Calculated properties

Formula & System & Theory & Summed spin population Σρ(Ga) [electrons] & Summed spin population Σρ(Mn) [electrons] & Summed spin population Σρ(N) [electrons] & Summed spin population Σρ(Sc) [electrons] \\
\hline
GaN & defect pair of substitutional manganese on the gallium site and substitutional scandium on the gallium site (Mn(Ga)–Sc(Ga)), net charge 0, S = 2 spin state, roughly Cs-symmetric & r2SCAN on HSE06 geometries & 0.12 & 3.69 & 0.18 & 0.01 \\